Computed values

r2SCAN+rVV10 run on TlMo3Te3 (P63/m) finished: real part of the dielectric constant at a wavelength of 633 nm = 20, absorptive part ε_2 of the complex permittivity for 633 nm light = 12